Simulation summary

[DFT-r2SCAN] Pd6Ag2Au [Fmmm], 197Au Mössbauer spectrum: Au quadrupole splitting = -0.32 mm/s, EFG tensor eigenvalue Vzz for Au = -2.94 ×10²¹ V/m², electric field gradient asymmetry η at the gold nucleus = 0.41
[DFT-r2SCAN] Mn5Pd6Au [Immm], 197Au Mössbauer spectrum: Au quadrupole splitting = -0.88 mm/s, EFG tensor eigenvalue Vzz for Au = -8.28 ×10²¹ V/m², electric field gradient asymmetry η at the gold nucleus = 0.16